Ge, N_Ge–Sn_Ge pair, expt. lattice, Q = -1 by r²SCAN (remark: such values missed their lab check; one k-point can split like atoms by about 0.3 eV) => initial-state Ge 2p binding-energy shift from the perfect crystal (mean over 2 atoms 2.4 Å from the defect's centre) 0.11 eV, initial-state Ge 2p binding-energy shift from the perfect crystal (one atom 2.7 Å from the defect's centre) -0.81 eV, initial-state Ge 2p binding-energy shift from the perfect crystal (one atom 3.2 Å from the defect's centre) -0.41 eV, initial-state Ge 2p binding-energy shift from the perfect crystal (mean over 2 atoms 3.6 Å from the defect's centre) -0.18 eV, initial-state Ge 2p binding-energy shift from the perfect crystal (mean over 2 atoms 3.8 Å from the defect's centre) -0.32 eV, initial-state Ge 2p binding-energy shift from the perfect crystal (mean over 2 atoms 3.9 Å from the defect's centre) -0.05 eV